First-principles data

Within LDA (VWN), monoclinic BiSbS₂Te (P2/m, #10) (remark: doubtful: it includes the strain energy of another functional's geometry) is found to have an energy of mixing ΔE_mix (reference states: Bi₂S₂Te and Sb₂S₂Te, both in space group R3̄m) of 0.318 meV per atom.